Calculated properties

triclinic Ta2WMoSe8 (#1), As on the Se site (AsSe) (site 7 of 8), 1 in 16 by HSE (remark: doubtful: it includes the strain energy of another functional's geometry) → substitutional energy 1.66 eV
tetragonal Zn5S4Se (100) surface (#119), 5.7 Å film by r²SCAN → E_surf 0.55 J/m²
tetragonal Mg5Pt3 (#140) by r²SCAN → average DOS within approximately ±0.4 eV of the Fermi level 0.349 states/eV per atom
orthorhombic YPtSi (#62), neutral Y self-interstitial (Y_{i}), 24-atom cell by HISS+SOC → average DOS within approximately ±0.4 eV of the Fermi level 0.291 states/eV per atom